Calculated properties

## SiCl2(CH3)2/W(110)
optB88-vdW//rev-vdW-DF2 results
remark: the same calculation in rev-vdW-DF2 missed its lab check
adsorbate binding energy (negative = attractive): -0.74 eV
ΔEf [CH4(g)/SiH4(g)/HCl(g)/H2(g) reference]: -2.24 eV

## the aqueous conversion of [Cu(H3SiO4)(H2O)] (linear, singlet, ligand bound by 1 O, protonated at O ×3) to [Cu(H3SiO4)(H2O)2] (T-shaped, singlet, ligand bound by 1 OH, protonated at O ×2 and coordinated O), balanced by liquid water; ligand, in any protonation state: silicate
PBE0-D3(BJ)/SMD//B3LYP-D4 with no outer waters results
remark: not checked against measurements
standard Gibbs free energy change at 25 °C: 33.1 kJ/mol

## Si3N4, recoiling N atom, β-Si3N4 structure, on a threefold axis, bonded to 3 Si, 182-atom cell at 0 K, kicked about 3° off the line of one of its bonds, away from that neighbour, 58° from pointing at a bonded neighbour, 92° from the c axis, on a line that passes 1.2 Å from the N atom 2.5 Å ahead
r²SCAN molecular dynamics results
remark: not checked against measurements; from the kinematics of one head-on collision with a free atom
kinematic threshold energy Eth of incident H ions for any lasting lattice damage: 65.5 eV
kinematic threshold energy Eth of incident He ions for any lasting lattice damage: 23.7 eV
kinematic threshold energy Eth of incident B ions for any lasting lattice damage: 16.7 eV
kinematic threshold energy Eth of incident F ions for any lasting lattice damage: 16.8 eV
kinematic threshold energy Eth of incident Ar ions for any lasting lattice damage: 21.3 eV
kinematic threshold energy Eth of incident As ions for any lasting lattice damage: 30.9 eV

## HF adsorbed on amorphous Al2O3 with 7.2 OH per nm², coverage 0.90 per nm², reacted: split into F (on Al) and H (on O), 1 F-H bond opened
RPBE-D3//r²SCAN+rVV10 results
remark: not checked against measurements; one small patch, and a learned potential made the glass; the surface is metastable, as it has a lower form; other products may be lower
reactive chemisorption energy, gas-phase reference (negative = exothermic): -0.88 eV

## α-cristobalite SiO2(101) with 4.9 single silanols per nm², etch step (*NH)(*O)2SiF + HF(g) + HF(g) → (*O)2SiF2···*NH2 + HF(g) (HF adding across the Si-N back bond, with a second HF as the proton's relay; NH in place of one of the site's O neighbours), 1.63 nm² cell
r²SCAN+rVV10 results
remark: this method missed its lab check on barriers; a better way to the gas may need less
largest cumulative energy rise from any state to a later one on the reaction and desorption pathway: 0.72 eV

## gas-phase dissociative ionization e⁻ + Si(NEt2)(OMe)2 → Si(OMe)2⁺ + NEt2 + 2 e⁻
ωB97M-V//ωB97X-D3(BJ) results
remark: not checked against measurements
thermochemical onset at 0 K: 10.33 eV

## F_ad on the (110) face of Mo, 3 F adatoms per cell (5.3 nm⁻²), the most weakly bound one in its preferred site while the rest remain adsorbed
rev-vdW-DF2 results
frequency ν of the softest of the three localized F modes with the host held fixed: 130 cm-1
F vibrational frequency (second highest of three modes, frozen lattice): 190 cm-1
ν_max(F) (highest of 3 modes, fixed host): 366 cm-1

## one adsorbed Ru atom on an Ta(100) substrate
transition-state theory on RPBE with r²SCAN+rVV10's prefactor results
remark: the same calculation in r2SCAN+rVV10 missed its lab check on barriers; the prefactor is assumed, and may be tenfold off
single-path rate of place exchange between adatom and surface atom at 25 °C: 8.4e-26 s⁻¹
single-path rate of place exchange between adatom and surface atom at 100 °C: 3e-18 s⁻¹
single-path rate of place exchange between adatom and surface atom at 250 °C: 1.2e-09 s⁻¹
single-path rate of place exchange between adatom and surface atom at 400 °C: 7.2e-05 s⁻¹

## OH⁻-mediated In–As bond scission in the InAs model cluster In(OH)2(H2O)-AsH2 in water, hydrolytic pathway, 1 M etchant, 3 added explicit waters
r²SCAN-D4/SMD//B3LYP-D4 results
remark: this method missed its lab check; the metal has fewer neighbors than in many solids, so may react far more easily than its film; the metal may hold too few waters; ωB97M-V's barriers on metals are below measured ones
overall free-energy barrier ΔG‡ (25 °C, largest climb from the reactants or any earlier minimum): 107.0 kJ/mol
log10 of the per-bond transition state theory rate in s⁻¹ at 25 °C in 1 M etchant: -6.0

## gaseous Hf(OEt)3, name: triethoxohafnium
binary-encounter-Bethe (BEB) theory on Hartree-Fock orbitals with an ωB97M-V threshold results
remark: not checked against measurements; Hartree-Fock's electronic state may differ from DFT's
ionization rate constant Kiz for Maxwellian electrons at Te = 2 eV: 1.3e-15 m³/s
ionization rate constant Kiz for Maxwellian electrons at Te = 3 eV: 6.6e-15 m³/s
ionization rate constant Kiz for Maxwellian electrons at Te = 5 eV: 3.4e-14 m³/s
ionization rate constant Kiz for Maxwellian electrons at Te = 10 eV: 1.7e-13 m³/s

## 4H-SiC [P63mc], Nb on Si's site, on the quasi-cubic site of Si, net spin 1 μB at charge 0 and 2 μB at charge -1
r²SCAN results
remark: such values missed their lab check
reorganisation energy λ for q = 0, starting at the q = -1 equilibrium geometry: 0.34 eV
dimensionless Huang–Rhys coupling constant S for the defect relaxing in charge state 0 from its charge -1 geometry: 8.0
effective phonon energy ħΩ in charge state 0, along the 0/-1 configuration coordinate: 34 meV
reorganisation energy λ for q = -1, starting at the q = 0 equilibrium geometry: 0.30 eV
dimensionless Huang–Rhys coupling constant S for the defect relaxing in charge state -1 from its charge 0 geometry: 7.4
effective phonon energy ħΩ in charge state -1, along the 0/-1 configuration coordinate: 32 meV

## wurtzite GaN co-doped with Zn (4.17% of cation sites) and Nb (2.08% of cation sites), σ = 0, single SQS configuration, Ga45Zn2NbN48
r²SCAN results
remark: not checked against measurements
√(C33^D/ρ): 7.96 km s⁻¹

## 2×1-reconstructed Si0.5Ge0.5(100) surface, one F per dimer atom, etch step (*Si)2(*SiF)GeF + F(g) → (*Si)(*SiF)GeF2 + *Si• (F• breaking the Ge-Si back bond, from the Ge side), initial bond lengths at one Ge site: Ge–F 1.74 Å, Ge–Si 2.40, 2.41, 2.46 Å, cell area 1.22 nm²
r²SCAN+rVV10 results
remark: not checked against measurements; its electronic state is in doubt; one random arrangement of the alloy
reaction energy from the separated reactants to the product: -2.96 eV

## amorphous In-Ga oxide (In:Ga = 1:2), O atom (bonded to 1 In and 2 Ga; 2.74 Å from the defect) at interstitial H (charge -1; as H on metal; nearest metals Ga at 1.8 Å, In at 1.9 Å, In at 2.7 Å, Ga at 2.9 Å and Ga at 3.4 Å)
r²SCAN results
remark: not checked against measurements; a learned potential made the glass; usually not the lowest form at this charge; without the cell's charged background, about 0.2 eV higher per unit of positive charge; with the core hole its sign may differ
O 1s binding energy shift in the initial-state approximation, relative to the O mean in the pristine film: -0.46 eV
initial-state oxygen 1s core-electron binding energy minus that of the same atom without the defect: -0.06 eV

## amorphous-phase InGaZnO4, Ga atom (bonded to 5 O; 3.29 Å from the defect) at interstitial H (charge +1; as a hydroxyl; nearest metals Zn at 2.2 Å, Zn at 2.4 Å, Zn at 2.7 Å, In at 2.7 Å and In at 2.9 Å)
HSE06 on r²SCAN geometries results
remark: such values missed their lab check; a learned potential made the glass
nuclear quadrupole coupling constant C_Q of ⁷¹Ga: 14.2 MHz

## amorphous indium gallium zinc oxide with an atomic ratio of In:Ga:Zn = 1:2:1, O atom (neighbours Ga at 1.84 Å (which has 4 O), Ga at 1.89 Å (4 O), In at 2.17 Å (5 O); 2.66 Å from the defect) at an O vacancy (charge 0; the missing O was bonded to 3 Ga; nearest metals Ga at 1.6 Å, Ga at 1.6 Å, Ga at 2.4 Å, Ga at 3.2 Å and Zn at 3.4 Å), broadening of 1 eV, energy axis shifted so the ZnO peak matches experiment
LAK with a full core hole on r²SCAN geometries results
remark: such values missed their lab check; a learned potential made the glass
photon energy at which the O K-edge absorption cross section first reaches 0.25 Mb: 532.12 eV
O K-edge XAS centroid (528–548 eV): 538.55 eV
O K-edge XAS peak position (1st of 5 peaks): 533.3 eV
absorption peak position E_peak at the O K edge (peak 2 of 5): 535.7 eV
hν at O K-edge XAS peak 3 of 5: 537.2 eV
position of the 4th of 5 absorption peaks at the O K edge: 540.4 eV

## wurtzite AlN co-doped with Zn (6.25% of cation sites) and W (2.08% of cation sites), zero stress, single Al44Zn3WN48 SQS, lowest-energy unconstrained switching path found, 48 f.u. reversed
HSE06 on r²SCAN+rVV10 geometries results
remark: not checked against measurements
switching barrier Eb: 73.3 meV per formula unit

## InP [F-43m, #216], (111)[11-2] shear with a fixed superimposed hydrostatic pressure of 8 GPa, other stresses relaxed to their hydrostatic values, stress and strain in excess of the hydrostatic preload
RPBE results
remark: not checked against measurements
theoretical strength in shear τth (first local maximum of the Cauchy stress): 2.93 GPa
engineering shear strain at peak shear stress: 28 %

## the reaction SiHCl* → SiH* + Cl* on Si-terminated NiSi2(111)
harmonic transition-state theory on r²SCAN+rVV10//rev-vdW-DF2 results
remark: the same calculation in rev-vdW-DF2 missed its lab check on barriers
lg(k_fwd/s⁻¹) at 200 °C: 9.5
lg(k_fwd/s⁻¹) at 300 °C: 10.1
lg(k_fwd/s⁻¹) at 400 °C: 10.4
log10 of the reverse rate coefficient in s⁻¹ per surface site at 300 °C, for unit coverages of the reacting species: 6.8

## anatase TiO2(101) after O-to-Cl exchange of 7.8 O atoms/nm² (2 Cl per O removed), starting from the clean surface, reaction O(surface) + Cl2(g) → 2 Cl(surface) + 1/2 O2(g), periodic surface cell, 1.16 nm² in area
HSE06//r²SCAN+rVV10 results
remark: not checked against measurements; a rebuilt layer, which a real surface needn't reach
average ΔE of reaction over the coverage range from zero to the present coverage: 0.37 eV

## amorphous In-Zn-O with In:Zn = 1:1, O atom (bonded to 3 In and 1 Zn; 2.80 Å from the defect) at an O vacancy (charge 0; the missing O was bonded to 2 In and 2 Zn; nearest metals Zn at 1.6 Å, In at 2.0 Å, Zn at 2.1 Å, In at 2.3 Å and Zn at 3.4 Å)
HSE06 on r²SCAN geometries results
remark: such values missed their lab check; a learned potential made the glass; it may ionize in a larger cell
¹⁷O C_Q: -2.77 MHz

## Cl on O's site in amorphous In-Ga-Zn oxide (In:Ga:Zn = 2:1:1), Fermi level at the conduction band minimum, against ½Cl2 and ½O2
HSE06 results
remark: a learned potential made the glass; not checked against measurements
site-to-site variation (standard deviation) of ΔHf for the defect with charge +1: 0.49 eV

## (401)/[010] symmetric tilt GB of rutile SnO2
PBEsol results
remark: not checked against measurements; a lower structure may exist; the cut leaves faces that lie above the crystal's plain ones
work of separation per unit area: 2.01 J/m2

## gaseous Sn(O)H, name: hydridooxotin
ωB97X-D3(BJ) results
charge on the Sn atom from Hirshfeld population analysis (HPA): 0.41 e
charge on the O atom from Hirshfeld population analysis (HPA): -0.31 e
charge on the H atom from Hirshfeld population analysis (HPA): -0.10 e
Hirshfeld spin density on Sn: 0.06
Hirshfeld spin density on O: 0.84
Hirshfeld spin density on H: 0.10